We ran r²SCAN on Cu3AuH (Pm-3m) and found that its density is 11.80 g/cm³, its energy above competing phases is 81 meV/atom and its states at Fermi level is 0.23 per eV per atom.
We ran r²SCAN on GaTaMoO6 (P42nm) and found that its density is 7.52 g/cm³, its energy above competing phases is 109 meV/atom and its cohesive energy is 6.10 eV/atom.
We ran r²SCAN+U on MnO₄Pt (P2/c) and found that its density is 8.76 g/cm³ and its energy above competing phases is 28 meV/atom.
We ran GGA-PBEsol on Ag (Pnnm) and found that its density is 10.66 g/cm³, its energy above competing phases is 26 meV/atom and its states at Fermi level is 0.27 per eV per atom. In experiments on Ag (phase not stated), the density is 10.5 g/cm³ (293 K, cubic).